DFT results

Crystal, Space group, Theory, Remark, Excess enthalpy over a mechanical mixture of I-42d Al2PBi and I-42d Ga2PBi [meV per atom]
Al3GaP2Bi2, C2, MS2, doubtful: it includes the strain energy of another functional's geometry, 1.410
AlGaPBi, Cc, MS2, doubtful: it includes the strain energy of another functional's geometry, 1.924
AlGa3P2Bi2, C2, HSE06 hybrid DFT, -, 2.198